Simulation summary

At the r2SCAN+rVV10 level, BeNaP (space group P6_3/mmc, #194) shows a volume of 16.9 Å^3/atom. At the r2SCAN+D4 level, NbHfI6 (space group P-62m, #189) shows a theoretical density of 5.57 g/cm³, a decomposition energy (negative if stable) of 43 meV atom⁻¹ and a density of states at the Fermi level of 0.34 per eV per atom. According to r2SCAN, ZnCdSr (space group P-6m2, #187) has a volume of 27.5 Å^3/atom. At the r2SCAN+U+rVV10 level, MnZnCl4 (space group Fdd2, #43) shows a volume of 21.2 Å^3/atom. According to PBE, NiLaC2 (space group Amm2, #38) has a formation enthalpy of -0.25 eV/atom. According to RPBE against the same structure, Sr(OH)2·H2O (space group Pm, #6) (compare: structure) has a DFT-RPBE total energy minus that of the lower structure reported for this attempt of 12 meV atom⁻¹. At the r2SCAN level, RhPtO4 (space group P2_1/c, #14) (remark: the magnetic order is undecided) shows a total magnetic moment per atom of 0.17 μ_B/atom. According to PBE, Ni2EuP2 (space group I4/mmm, #139) has a formation enthalpy of -0.94 eV/atom.